Computed values

With r2SCAN, harmonic, we obtain for Au3In4La (space group P4/mmm) (element: La) a single-axis r.m.s. atomic displacement √⟨u²⟩ of La at T = 298 K (r2SCAN meta-GGA) of 0.120 angstrom.